Calculations on Cl replacing As in cubic AsGa (neutral, Cl relaxed off-center) with HSE06 hybrid DFT yield an interatomic distance from Cl to each of its 2 nearest Ga among the neighbours of Cl and of its original site of 2.41 Å and a distance r(Cl–Ga) to the 3rd–4th nearest Ga (counting atoms neighbouring Cl or its initial position) of 2.96 Å. Calculations on the overall ALD reaction Mo(PF3)6(g) + 18 H2O(g) → Mo(s) + 9 O2(g) + 6 PH3(g) + 18 HF(g) with optB88-vdW//rev-vdW-DF2 (remark: this method missed its lab check, putting depositions too far uphill) yield an electronic energy of reaction of 55.33 eV, a ΔG_rxn (200 °C, each gas at 1 bar) of 43.10 eV, a ΔG_rxn (300 °C, each gas at 1 bar) of 41.03 eV and a ΔG_rxn (400 °C, each gas at 1 bar) of 38.95 eV. Calculations on the pre-reaction complex in the gas-phase reaction of WCl5 with cyclo[OSiH2OSiH2OSiH2] to give W(OSiH2OSiH2OSiH2Cl)Cl4 (doublet; second reactant: a molecular model of a siloxane ring of three Si; surface modeled: silica) with PBE0-D3(BJ)//ωB97X-D3(BJ) (remark: not checked against measurements; strong spin-orbit coupling is left out) yield an enthalpy at 298 K with respect to the infinitely separated reactants of -48.8 kJ mol⁻¹. With LC-ωPBE-D3(BJ)/SMD//B3LYP-D4, we obtain for HF2⁻-induced splitting of SiH(SiH3)2-GeH3 (SiGe model cluster) at its Si–Ge bond under aqueous conditions (3 additional explicit H₂O, etchant at 1 mol L⁻¹, associative reaction path) (remark: this method missed its lab check) a G(reactant complex) − G(separated reactants) at 25 °C of 31.0 kJ mol⁻¹, a Gibbs free energy of the first transition state (Si-F bond formation) relative to the separated reactants at 25 °C of 73.5 kJ mol⁻¹, a Gibbs free energy of the intermediate (adduct) relative to the separated reactants at 25 °C of 70.7 kJ mol⁻¹, a free energy at 25 °C of the transition state TS2 for Si–Ge cleavage with 2-fold H transfer relative to the reactants at infinite separation of 128.2 kJ mol⁻¹ and a ΔG(separated reactants → product complex) at 25 °C of -19.3 kJ mol⁻¹. With PBEsol + spin-orbit coupling + Landauer transport, we obtain for the Σ21 (111) twist grain boundary in fcc Au (remark: the same calculation in r2SCAN missed its lab check) a resistance-area product of 0.165 fΩ m², a mean reflection coefficient for electrons of 12.2 % and an areal Landauer conductance of 0.7357 ×10¹⁵ S/m². With GGA-PBEsol, we obtain for vacancy-compensated La-doped Pca2₁ HfO2, La on 18.8% of cation sites and vacancies on 4.69% of O sites (fully relaxed, one Hf26La6O61 special quasirandom structure (SQS), single-domain, x_1 along the long axis and x_3 along P, with P referenced to fluorite) (remark: not checked against measurements; the polar phase is strongly distorted) a 33 component of the piezoelectric stress tensor e of -0.80 C/m², a 31 component of the piezoelectric stress tensor e of -0.90 C/m², a 32 component of the piezoelectric stress tensor e of -0.62 C/m², a 15 component of the piezoelectric stress tensor e of 0.05 C/m² and a 24 component of the piezoelectric stress tensor e of 0.39 C/m². With DD-r2SCAN + one-dimensional multiphonon theory with HSE06 coupling, we obtain for a H interstitial defect adjacent to a substitutional Ag dopant in Si-I (net spin moment: 1 μB for charge -1, 0 μB for charge -2) (remark: this level is far from its measurements; such values missed their lab check badly, and real capture can be far faster) a direct MPE electron capture cross section at 300 K (initial charge -1) of 1.8e-18 cm². Calculations on the (10-11) symmetric tilt grain boundary about the [1-210] axis in hcp Re with r2SCAN + Landauer transport (remark: this method missed its lab check; may not be converged) yield a resistance-area product of 0.633 fΩ m², a mean reflection coefficient for electrons of 43.4 % and an areal Landauer conductance of 0.6851 ×10¹⁵ S/m². With HSE06 hybrid DFT, we obtain for Zn-Ta co-doped wurtzite AlN with 8.33% Zn and 4.17% Ta on the cation sites (fully relaxed Al42Zn4Ta2N48 supercell, one special quasi-random structure) (remark: this method missed its lab check) a calculated energy band gap (counting any defect levels) of 4.1 eV. With HSE06 hybrid DFT, we obtain for Fe replacing Si in 4H-CSi (4H polytype, charge +2, spin 1, on the hexagonal site of Si, about C3v symmetry, nucleus: C with 4 Si at 1.88 to 1.90 Å, 4.74 Å from the atom with the most spin, mean of 6 alike) (remark: may be spin-contaminated) a ¹³C hyperfine A-tensor eigenvalue closest to zero of 0.85 MHz, a middle principal component of the carbon-13 HFC tensor (ordered by magnitude) of 1.03 MHz, a largest-magnitude principal value of the ¹³C hyperfine tensor of -1.96 MHz and a core contribution to A_iso(¹³C) of 1.59 MHz. With CCSD(T)//ωB97X-D3(BJ), we obtain for the gas-phase dissociative ionization e⁻ + SiMe3F → SiMe3⁺ + F + 2 e⁻ (remark: not checked against measurements) an E_th (thermochemical, 0 K) of 13.15 eV. With r2SCAN+rVV10, we obtain for SiMe2Cl2 adsorbed on α-cristobalite SiO2(101) with 2.4 OSiMe3 and 2.4 OH per nm² (coverage 0.61 per nm², intact) (remark: one of several forms of this termination) a shortest nonbonded Cl···H distance between adsorbate Cl and surface H of 2.87 Å and a largest change in Si-Cl bond length on adsorption of 0.013 Å. With r2SCAN meta-GGA, we obtain for Au on Hf's site in monoclinic HfO2 (P21/c) (net spin 1 μB at charge -2 and 0 μB at charge -3) (remark: it has rearranged away from the named sites) a ΔQ in the one-dimensional configuration coordinate diagram (-2/-3) of 13.84 amu^½ Å and a ΔR_max between charge states -2 and -3 of 0.96 Å. With HISS, we obtain for O-site F in amorphous In-Ga mixed oxide ([In]:[Ga] = 3:1) (at an O site with original In–O bond lengths of 2.06, 2.07 and 2.10 Å) (remark: a learned potential made the glass; not checked against measurements; one site in one model) an O vacancy filling energy relative to ½F2 (q = 0 empty, q = +1 filled, E_F at the CBM, negative if exothermic) of -4.87 eV and an O vacancy filling energy relative to ½F2 (q = +2 empty, q = +1 filled, E_F at the CBM, negative if exothermic) of -4.79 eV. With PBE0-D3(BJ)//ωB97X-D3(BJ), we obtain for gaseous Ni(CO)3(NCMe) (name: (acetonitrile)tricarbonylnickel) (remark: not checked against measurements; the double hybrid and the other functionals disagree) a vertical IP of 7.25 eV, an adiabatic ionization energy of 6.78 eV and an AEA (anion consists of loosely bound fragments) of 1.05 eV. With r2SCAN meta-GGA, we obtain for an O atom (bonded to 1 In and 2 Ga; 3.18 Å from the defect) at an O vacancy (charge +2; the missing O was bonded to 1 In, 1 Ga and 1 Zn; nearest metals Zn at 2.0 Å, In at 2.3 Å, Ga at 2.5 Å, Zn at 3.1 Å and In at 3.3 Å) in a-InGaZnO4 (cooling rate 270 K/ps) (remark: such values missed their lab check; a learned potential made the glass) a ¹⁷O NMR quadrupolar coupling parameter C_Q of 4.18 MHz and a η (EFG) of 0.27.